fct CoPt by MEAM (force field) (remark: without LO-TO splitting) → highest-frequency Γ mode without LO–TO splitting 222 cm-1